crystal  space group  functional  result  experimental value
NaLiTe  Pnma  DFT (PBE)  density 3.52 g/cm³; energy above competing phases -12 meV/atom; cohesive energy 2.71 eV/atom  -
orthorhombic ReO₂ (rhenium(IV) oxide)  No. 60  r2SCAN meta-GGA  density 11.61 g/cm³; energy above competing phases -75 meV/atom; cohesive energy 6.05 eV/atom  density 11.4 g/cm³ (orthorhombic, high-temperature form)
ThUC2  I41/amd  r2SCAN meta-GGA  density 11.78 g/cm³; energy above competing phases 43 meV/atom; cohesive energy 6.98 eV/atom; states at Fermi level 0.62 per eV per atom  -
orthorhombic LaAuGa₂  No. 63  r2SCAN+rVV10  bulk modulus 92 GPa  -